DFT results

Compound, Symmetry, Theory, Result
Mg2C3, C2/m, HSE06, calculated band gap 2.3 eV
Pd2PtCu2Au2, C2/m, r²SCAN, nearest neighbours (Pt–Cu) 2.70 Å; nearest neighbours (Pd–Pd) 2.71 Å; nearest neighbours (Au–Au) 2.72 Å
Ba2NpS4, Pbam, r²SCAN+rVV10, mean Bader basin volume (Ba) 27.1 Å³; mean Bader basin volume (Np) 19.8 Å³; mean Bader basin volume (S) 32.3 Å³
V5Ru6Rh, Immm, r²SCAN, "electrons per atom (filled shells, V 3d) 3.8; band centre from the Fermi level (filled shells, V 3d) -2.68 eV; electrons per atom (filled shells, Ru 4d) 7.3; band centre from the Fermi level (filled shells, Ru 4d) -3.22 eV; electrons per atom (filled shells, Rh 4d) 8.2; band centre from the Fermi level (filled shells, Rh 4d) -3.30 eV"